First-principles data

According to r²SCAN, GaAlAs2 (P-4m2) with C on 6.25% of the Ga sites (6.8×10²⁰ cm⁻³) (ordered alloy, periodic array of neutral dopants, at the undoped r2SCAN lattice) (remark: not checked against measurements) has a mean linear lattice strain if the cell were freed of -0.444 %, a lattice strain along c if the cell were freed of -0.484 %, a lattice strain perpendicular to c if the cell were freed of -0.425 %, a linear lattice strain per dopant density of -6.50 Å³ and a calculated change in the band gap from the dopants' lattice strain alone of 0.044 eV.
According to r²SCAN, the F-43m GaSb host with carbon incorporated at 1.56% of the gallium lattice positions (2.7×10²⁰ cm⁻³) (neutral dopants in a periodic supercell, undoped r2SCAN+rVV10 lattice parameters) has a mean linear lattice strain if the cell were freed of -0.206 % and a linear lattice strain per dopant density of -7.52 Å³.
According to r²SCAN+rVV10, MoSe$_{2}$ (2H polytype, P63/mmc) containing 6.7×10²⁰ Br atoms per cm³ on 2.08% of its Se lattice sites (layered bulk crystal, periodically repeated neutral dopants, lattice parameters fixed at the undoped r2SCAN+rVV10 values) (remark: not checked against measurements; rough, as the carriers share unlike valleys) has a mean linear lattice strain if the cell were freed of -0.035 %, a lattice strain along c if the cell were freed of -0.077 %, a lattice strain perpendicular to c if the cell were freed of -0.013 %, a linear lattice strain per dopant density of -0.52 Å³ and a calculated change in the band gap from the dopants' lattice strain alone of -0.004 eV.
At the r²SCAN level, V-doped Si (Fd-3m, 3.9×10²⁰ cm⁻³, 0.781 at.% substitutional V) (host at its undoped r2SCAN lattice constants, with an ordered array of neutral impurities) shows a mean linear lattice strain if the cell were freed of 0.082 % and a linear lattice strain per dopant density of 2.11 Å³.
At the r²SCAN level, AlAs (F-43m) with Sn on 6.25% of the Al sites (1.4×10²¹ cm⁻³) (periodic array of neutral dopants, at the undoped r2SCAN lattice) (remark: not checked against measurements) shows a mean linear lattice strain if the cell were freed of 0.495 %, a linear lattice strain per dopant density of 3.62 Å³ and a calculated change in the band gap from the dopants' lattice strain alone of 0.022 eV.